First-principles data

orthorhombic InGaNAs (Pmm2) by r2SCAN -> density of electronic states g(E) within roughly 0.4 eV on either side of the Fermi level 0.140 states/eV per atom
Ca2Ir2GaSi (P4mm), Na substituting for Ca (8-fold site), 1 in 8 by HSE06 -> density of electronic states g(E) within roughly 0.4 eV on either side of the Fermi level 0.298 states/eV per atom